Calculated properties

crystal & space group & system & functional & strain energy per atom [meV atom⁻¹] & uniaxial stress σ (positive in tension) [GPa] \\
\hline
Ga$_{3}$NP$_{2}$ & Cc & under uniaxial strain of -1.6% in the [010] direction & PBE & 2.283 & -2.606 \\